DFT results

NbW3S2Se6 (P1), O_i⁰, 24-atom host supercell | GGA-PBEsol (remark: doubtful) | density of states within about 0.4 eV of the Fermi energy 0.294 states/eV per atom
IrNi7Ge2Si6 (Pm), neutral Si interstitial, 32-atom cell | r²SCAN | density of states within about 0.4 eV of the Fermi energy 0.286 states/eV per atom
TiZrNTe2, vanadium incorporated on the Zr sublattice in a sheet, on 1 of 7 sublattice sites | GGA-PBEsol | density of states within about 0.4 eV of the Fermi energy 0.462 states/eV per atom
Mg2Sc (P6_3/mmc), Ag_Mg, on 1 of 16 sublattice sites | r²SCAN | density of states within about 0.4 eV of the Fermi energy 0.955 states/eV per atom